Simulation summary

PBEsol gives tetragonal K₂MnCl₄Br₂ in I4/mmm (-1.2% uniaxial strain along [001]) a mean electron effective mass of 0.64 electron masses.
MS2 gives CClN in I4mm (at 1.5 GPa) a mean electron effective mass of 1.16 electron masses.